MoSiC2 (space group P3m1), neutral Si vacancy (site 2 of 2), 32-atom cell, from the pure elements by r2SCAN => formation enthalpy 6.38 eV
W₃Mo₂ (space group I4/mmm, no. 139), neutral point defect Mo_W (next to 8 W), 25-atom supercell, W-rich conditions by PBEsol => formation enthalpy -0.02 eV
KRbSn₂O₃ (space group R3̄m, no. 166), neutral point defect V_Rb, vs. pure elements, 28 atoms/cell by PBE => formation enthalpy 2.44 eV
pyrargyrite silver thioantimonite (space group R3c, no. 161), neutral point defect V_Sb, vs. pure elements, 28 atoms/cell by PBEsol+D3(BJ) (remark: doubtful: it includes the strain energy of another functional's geometry) => formation enthalpy 3.26 eV